With HSE06, we obtain for Ba2 O6 Sn1 Zr1 (space group Fm-3m, cubic) a mixing energy relative to BaZrO3 and BaSnO3 in the I4/mcm structure of -23.91 meV atom⁻¹.